{"formula": "TlSnSe₃", "sg": "P3̄1m", "xc": "LDA", "atomic volume [Å³ per atom]": 27.0}
{"formula": "LaPdSn₂Si", "sg": "I4mm", "xc": "HSE06", "atomic volume [Å³ per atom]": 22.8}
{"formula": "Sr₂ZnPAs", "sg": "P2₁/m", "xc": "PBEsol", "atomic volume [Å³ per atom]": 26.9}
{"formula": "K₂YBiS₄", "sg": "P2/m", "case": "+2.25% uniaxial strain along [100]", "xc": "LDA", "atomic volume [Å³ per atom]": 25.3}